DFT results

formula; system; method; remark; potential energy of interaction with the atoms 1.1 Å apart [eV]
isolated system of one neutral cesium atom and one neutral rhenium atom; lowest electronic state found, relative to the separate atoms; scalar-relativistic MP2; not checked against measurements; 213.9